Computed values

formula	symmetry	case	measured	theory	E_form [eV atom⁻¹]
Pa2BeB10	I4/mmm	-	-	r2SCAN	-0.49
rhombohedral titanium molybdenum carbide Ti3Mo4C7	R3m	-	-	r2SCAN	-0.55
rhombohedral lead tantalum oxide PbTa2O6	R-3m	-	-	r2SCAN	-2.77
Nb5MoNiCuB6	Cm	-	-	r2SCAN	-0.65
NbWO4	I41md	-	-	optB86b-vdW	-2.38
rhombohedral cesium potassium tin oxide CsKSn2O3	R-3m	-	-	r2SCAN+rVV10	-1.61
hexagonal SrNiO3	P63/mmc	-	-	r2SCAN+U	-1.85
tetragonal Zn2SnSiAs4	I-4	-	-	r2SCAN	-0.26
monoclinic K2SbAsS4	Pc	-	-	r2SCAN	-0.81
tetragonal zinc beryllium nitride ZnBe2N2	I4/mmm	-	-	r2SCANh	-0.80
rhombohedral YSc2Zr intermetallic	R-3m	-	-	PBEsol	0.06
monoclinic copper titanium oxide Cu2TiO4	C2/m	-	-	r2SCAN	-1.67
orthorhombic PbP2N4	Ama2	-	-	r2SCAN	-0.43
hexagonal gadolinium gold oxide GdAu3O6	P63mc	-	-	r2SCAN	-1.12
Na2CuTiO4	P-1	-	-	r2SCAN+U	-2.17
Ta4Ga2C	Fd-3m	-	-	r2SCAN	-0.45
cubic Sb12SiO20	I23	-	-	r2SCANh	-1.46
tetragonal iron aluminum silicide Fe5Al2Si6	I-4	-	-	r2SCAN	-0.17
orthorhombic Sc2Au3Ga5 intermetallic	Cmc21	-	-	r2SCAN	-0.56
ilmenite-type ZnSiO3	R-3	-	ZnSiO3 (phase not stated): formation enthalpy = -1260 kJ/mol (298 K)	r2SCAN	-2.38
orthorhombic ZnGa2GeN4	Pmn21	-	-	r2SCAN	-0.50
orthorhombic scandium zirconium nitride ScZr2N3	Immm	-	-	r2SCAN	-2.06
monoclinic magnesium cadmium zinc antimonide MgCd2ZnSb4	Pc	-	-	r2SCAN	-0.16
tetragonal strontium selenide SrSe3	P42/ncm	-	-	r2SCAN+rVV10	-1.11
orthorhombic Ta3Ru2 intermetallic	Cmmm	non-spin-polarized	-	r2SCAN	-0.34
monoclinic Ca2YCu2Si2S	P21/m	-	-	r2SCAN	-0.98
rhombohedral WSiP3	R3m	-	-	rev-vdW-DF2	-0.12
KAgTa2N4	P-3m1	-	-	HSE06	-0.68
tetragonal ScMn2Co4Ga intermetallic	P4/mmm	-	-	revTPSS	-0.20
orthorhombic potassium vanadium oxide KVO3	Pma2	-	KVO3 (orthorhombic, Pbcm): formation enthalpy = -1170 kJ/mol	r2SCAN	-2.51
cubic SiB4As3	P-43m	-	-	r2SCAN+rVV10	0.01
triclinic LiLa2O2(AsO4)	P-1	-	-	r2SCAN	-2.85